{"formula": "KTaO3/K0.5Ag0.5TaO3 on La0.5Y0.5Ga0.75In0.25O3(001)", "xc": "a dielectric-dependent hybrid with spin–orbit coupling", "remark": "this method failed a lab check: barrier for electrons", "band offset CBM(K0.5Ag0.5TaO3) − CBM(KTaO3) [eV]": 0.090}
{"formula": "Ga (111) (Cmce)/CaMg2N2 (0001) (P-3m1) stack", "xc": "r2SCAN+rVV10", "minimum interfacial distance [Å]": 1.97, "interface dipole potential step ΔV [eV]": 2.08}
{"formula": "YSi (010) (Cmcm)/PtSe2 (0001) (P-3m1) stack", "xc": "r2SCAN+rVV10", "work of separation [J/m²]": 1.47, "minimum interfacial distance [Å]": 2.78, "Φ(YSi) − Φ(PtSe2) [eV]": -2.45}
{"formula": "interface between Nb6C5 and Ge (100)", "xc": "r2SCAN with HSE06 band edges", "remark": "this method failed its lab check", "barrier height ΦBn [eV]": 0.52, "barrier height ΦBp [eV]": 0.13}
{"formula": "F-43m SiC(100) on Pn-3m SiC2N4(100)", "xc": "r2SCAN+rVV10 with HSE06 band edges", "band offset VBM(SiC) − VBM(SiC2N4) [eV]": 1.49, "band offset CBM(SiC) − CBM(SiC2N4) [eV]": -1.85}
{"formula": "PtAl (100) (P213)/Fe3Al2Si4 (010) (Cmcm) stack", "xc": "r2SCAN+rVV10", "work of separation [J/m²]": 2.69, "minimum interfacial distance [Å]": 2.39, "Φ(PtAl) − Φ(Fe3Al2Si4) [eV]": 0.48}
{"formula": "TaIr3 (100) (Pm-3m)/Mg2NF (001) (I41/amd) stack", "xc": "r2SCAN+rVV10", "minimum interfacial distance [Å]": 2.10, "interface dipole potential step ΔV [eV]": 2.99}
{"formula": "NbAs (101) (I41md)/ZnAl2Te4 (100) (I-4) stack", "xc": "r2SCAN+rVV10", "remark": "this method failed a lab check: work of separation", "work of separation [J/m²]": 1.25}
{"formula": "two-layer AuTeI", "xc": "r2SCAN+rVV10", "work of separation [J/m²]": 0.254, "tangential stiffness [GPa/nm]": 10.5, "interlayer gap measured between outermost atom centers [Å]": 2.532}
{"formula": "AgInSe2 (110) (I-42d)/CdSe (110) (F-43m) stack", "xc": "r2SCAN+rVV10", "work of separation [J/m²]": 0.89, "minimum distance across the interface [Å]": 2.61, "interfacial dipole shift [eV]": 0.11}
{"formula": "PdAs2 (100) (Pa-3)/AlN (10-10) (P63mc) stack", "xc": "r2SCAN+rVV10", "remark": "this method failed a lab check: work of separation", "work of separation [J/m²]": 1.31}
{"formula": "WC (11-20) (P-6m2)/CaO (100) (Fm-3m) contact", "xc": "r2SCAN+rVV10 with HSE06 band edges", "remark": "this method failed a lab check: a barrier's change between two metals on one substrate", "barrier height ΦBn [eV]": 1.78, "barrier height ΦBp [eV]": 3.53}